{"formula": "HfO2", "sg": "Pca21", "case": "Al on Hf's site, charge +1, spin 1, about C1 symmetry, nucleus: Hf with 7 O at 2.08 to 2.22 Å, 2.16 Å from the atom with the most spin", "xc": "HSE06 hybrid DFT", "remark": "a lower, rearranged state exists; the electron may be partly the host's own; the isotropic part lacks core polarization", "¹⁷⁷Hf isotropic hyperfine parameter a_iso [MHz]": -9.98, "axial hyperfine constant b of hafnium-177 with A∥ = a + 2b [MHz]": -0.42}